We ran r2SCAN+D4 on As2O3 in F-43m, No. 216 and found that its magnetic moment is 0.0 μ_B/atom.

We ran PBEsol on Cs3AuF6 in C2/m and found that its magnetic moment is 0.0 μ_B/atom.

We ran r2SCAN+rVV10 on MnPdP in P4/nmm, No. 129 and found that its magnetic moment is 0.7 μ_B/atom.

We ran r2SCAN+U on KCoO2 in C2/c, No. 15 and found that its magnetic moment is 0.0 μ_B/atom.